Calculated properties

r2SCAN+rVV10 run on CsBiO2 in C2/c finished: theoretical density = 6.63 g cm⁻³, energy relative to competing phases = -28 meV per atom, cohesive energy = 3.76 eV per atom
DFT (r2SCAN) run on triclinic Ti₄Rb₂O₉ in P1̄, triclinic, NSP calculation finished: theoretical density = 3.28 g cm⁻³, cohesive energy = 6.06 eV per atom
r2SCAN+rVV10 run on monoclinic GdAgNa₂Br₆ in C2, monoclinic finished: theoretical density = 4.44 g cm⁻³, energy relative to competing phases = 21 meV per atom, cohesive energy = 3.50 eV per atom
DFT (r2SCAN) run on cubic V₄Cu₃NaO₁₂ in Im3̄, cubic finished: theoretical density = 5.37 g cm⁻³, energy relative to competing phases = 30 meV per atom, cohesive energy = 5.31 eV per atom, electronic DOS g(EF) = 0.24 per eV per atom
DFT (r2SCAN) run on tetragonal CuSr₂SbO₆ in I4/m, tetragonal finished: theoretical density = 6.21 g cm⁻³, cohesive energy = 4.76 eV per atom
DFT-PBEsol run on cubic InNi₄Li in F4̄3m, cubic finished: theoretical density = 7.90 g cm⁻³, electronic DOS g(EF) = 0.98 per eV per atom
r2SCAN+rVV10 run on triclinic K₂P₄S₁₁ in P1, triclinic finished: theoretical density = 2.28 g cm⁻³, energy relative to competing phases = 34 meV per atom, cohesive energy = 3.44 eV per atom
DFT (r2SCAN) run on triclinic Mo₂RuSe₄ in P1̄, triclinic finished: theoretical density = 6.64 g cm⁻³, energy relative to competing phases = -35 meV per atom, cohesive energy = 4.63 eV per atom
DFT (r2SCAN) run on cubic SnPd₂Th in Fm3̄m, cubic, NSP calculation finished: theoretical density = 11.09 g cm⁻³, cohesive energy = 5.14 eV per atom, electronic DOS g(EF) = 0.43 per eV per atom
r2SCAN+rVV10 run on BaZn(BF4)F3 in P21 finished: theoretical density = 4.57 g cm⁻³, energy relative to competing phases = 61 meV per atom, cohesive energy = 4.96 eV per atom
DFT (r2SCAN) run on hexagonal IrZrB in P6̄2m, hexagonal finished: theoretical density = 12.02 g cm⁻³, energy relative to competing phases = 105 meV per atom, cohesive energy = 7.21 eV per atom, electronic DOS g(EF) = 0.23 per eV per atom
DFT-PBE run on hexagonal WP in P6̄m2, hexagonal finished: theoretical density = 12.18 g cm⁻³, cohesive energy = 6.35 eV per atom, electronic DOS g(EF) = 0.39 per eV per atom [experiment: WP (MnP-type, Pnma): density = 12.3 g/cm³]